Calculations on the band of the rock of CH3 bonded to Si (mixed with the antisymmetric Si-C stretch of CH3 bonded to Si; the lower in wavenumber of 2 such; 2 modes per cell) at the reacting site after the step O-H* + SiMe3(NMe2) → O-SiMe3* + HNMe2 on (OH + H)/AlN(10-10) at full coverage (one OH atop each surface Al, one H atop each surface N) (simulation cell of 0.9 nm²) with r²SCAN+rVV10 (remark: not checked against measurements; the product may have lower forms) yield an infrared intensity (per cell, field normal to the surface) of 1.1 km/mol.
With HISS, we obtain for the V_{O}–W_{Hf} pair in monoclinic HfO2 (O sublattice position coordinated by 4 Hf atoms, mean separation 2.20 Å, total spin magnetization 2 μB (charge state +2), 1 μB (charge state +1), metastable state of the +2 defect) (remark: this method missed its lab check) a transition level above valence band (+2/+1) of 3.77 eV and a transition level below conduction band (+2/+1) of 2.80 eV.
Calculations on one He atom in amorphous-phase MgSiO3 (at the minimum-energy site of one simulation cell, centre 2.52 Å from the closest atom of the guest-free glass, closest contact He···Mg = 2.49 Å) with r²SCAN on r²SCAN+rVV10 geometries (remark: not checked against measurements; a learned potential made the glass; bonds of the glass change) yield a solution energy (from the free gas, negative if bound) of 0.01 eV.
With DFT (PBEsol), we obtain for the band of the bend of CH bonded to three Si (2 modes per cell) at the reacting site before the step Cl* + H* → HCl(g) (at the two atoms of one dimer (Si-Cl and C-H)) on (2×1)-reconstructed Si(001) with all other surface sites left bare (simulation cell of 2.4 nm²) (remark: not checked against measurements) an infrared intensity (per cell, field normal to the surface) of 4.5 km/mol.